DFT results

HSE predicts that tetragonal strontium hafnate (+1.5% uniaxial strain along [110], other dimensions held) (remark: doubtful: two programs disagree under PBEsol) has a hole eff. mass (directional harmonic avg.) of 2.028 mₑ. r2SCAN+D3(BJ) predicts that C10H6S2 [P-1] (on the lattice of C10H6Se2) (remark: doubtful) has a hole eff. mass (directional harmonic avg.) of 3.390 mₑ. optB88-vdW gives rhombohedral boron nitride (at 1.5 GPa) (remark: doubtful) a hole eff. mass (directional harmonic avg.) of 0.933 mₑ. r²SCAN predicts that ordered In0.1Ga0.1Al0.8As0.4P0.6 [Pm] (-0.75% biaxial strain in the (001) plane) has a hole eff. mass (directional harmonic avg.) of 0.339 mₑ, a strain energy Es of 1.479 meV/atom and a mean in-plane stress σ∥ (positive = tensile) of -1.434 GPa. r2SCAN+rVV10 predicts that CoTeI [P21/m] has a hole eff. mass (directional harmonic avg.) of 1.245 mₑ, a G_Hill of 17.71 GPa, a Young's modulus (Voigt–Reuss–Hill average) of 44.68 GPa and a Voigt-Reuss-Hill Poisson ratio ν_VRH of 0.261. GGA-PBEsol predicts that perovskite potassium tantalate (-1% biaxial strain in the (110) plane) (remark: doubtful) has a hole eff. mass (directional harmonic avg.) of 1.436 mₑ. GGA-PBEsol predicts that ZnAl2O4 spinel [Fd-3m] (+1% uniaxial strain along [110]) (remark: doubtful) has a hole eff. mass (directional harmonic avg.) of 0.938 mₑ. r2SCAN-L gives SrBiO3 [P21/c] (remark: doubtful) a hole eff. mass (directional harmonic avg.) of 1.022 mₑ. r2SCAN+D3(BJ) gives Sn6H16O4P2 [P-1] (+0.75% biaxial strain in the (100) plane) a hole eff. mass (directional harmonic avg.) of 1.403 mₑ, a strain energy Es of 0.080 meV/atom and a mean in-plane stress σ∥ (positive = tensile) of 0.190 GPa. vdW-DF-cx gives Lu2AlNbO7 [Cm] (+1.6% biaxial strain in the (001) plane, other dimensions held) a hole eff. mass (directional harmonic avg.) of 3.422 mₑ, a strain energy Es of 6.626 meV/atom and a mean in-plane stress σ∥ (positive = tensile) of 4.580 GPa. SCAN gives Ga3Al3Sb2PAs3 [Cm] (-1.5% uniaxial strain along [100]) a hole eff. mass (directional harmonic avg.) of 0.167 mₑ. GGA-PBEsol predicts that sodium bismuth titanate [R3] (+1.2% biaxial strain in the (0001) plane) (remark: doubtful) has a hole eff. mass (directional harmonic avg.) of 2.213 mₑ. r2SCAN-L predicts that CS2 [P42/mnm] (remark: doubtful) has a hole eff. mass (directional harmonic avg.) of 1.296 mₑ. r²SCAN predicts that AlSiGe2C3N [Pm] has a hole eff. mass (directional harmonic avg.) of 0.547 mₑ. r2SCAN+D3(BJ) predicts that C22H24S4 [P-1] has a hole eff. mass (directional harmonic avg.) of 2.223 mₑ. DFT-LDA gives manganese hexafluorotitanate [Fm-3m] a hole eff. mass (directional harmonic avg.) of 1.407 mₑ and a highest spin moment of any atom of 4.403 μ_B. AM05 gives post-aragonite CaCO3 [Pmmn] (remark: doubtful) a hole eff. mass (directional harmonic avg.) of 1.394 mₑ. GGA-PBEsol predicts that indium disilicate [P21/m] (on the lattice of Y2Si2O7) (remark: doubtful) has a hole eff. mass (directional harmonic avg.) of 3.817 mₑ. GGA-PBEsol gives ScGa2Al4P7 [Imm2] a hole eff. mass (directional harmonic avg.) of 0.463 mₑ. r²SCAN predicts that CuGaSi2O6 [R3] (-1% biaxial strain in the (0001) plane) (remark: doubtful: two programs disagree under PBEsol) has a hole eff. mass (directional harmonic avg.) of 5.001 mₑ. GGA-PBEsol gives Bi2Te3O10 [C2/c] (-2.25% biaxial strain in the (001) plane, other dimensions held) a hole eff. mass (directional harmonic avg.) of 1.341 mₑ, a strain energy Es of 5.100 meV/atom and a mean in-plane stress σ∥ (positive = tensile) of -2.108 GPa. LMBJ predicts that C4H8N3O4P [P1] (remark: doubtful) has a hole eff. mass (directional harmonic avg.) of 7.418 mₑ. r2SCAN+D3(BJ) predicts that C3H5N3O8 [Cmc21] (-1.5% biaxial strain in the (001) plane) (remark: doubtful) has a hole eff. mass (directional harmonic avg.) of 4.971 mₑ. HSEsol predicts that LiFeBr2I2 [C2] (-1.5% biaxial strain in the (001) plane) has a hole eff. mass (directional harmonic avg.) of 2.558 mₑ and a highest spin moment of any atom of 3.949 μ_B.